First-principles data

Calculations on the V_Ga–N_As pair in zinc-blende GaAs [F-43m] (charge -1, spin 1, about Cs symmetry, nucleus: As with 4 Ga at 2.45 to 2.49 Å, 4.09 Å from the atom with the most spin, mean of 2 alike) with HSE06 (remark: the isotropic part lacks core polarization; in a test radical the isotropic part was over 25% off the all-electron value) yield a ⁷⁵As A-tensor principal value closest to zero of 7.37 MHz, an intermediate-magnitude principal value of the ⁷⁵As hyperfine tensor of 7.97 MHz and a principal HFCC A(⁷⁵As), greatest in magnitude of 31.3 MHz.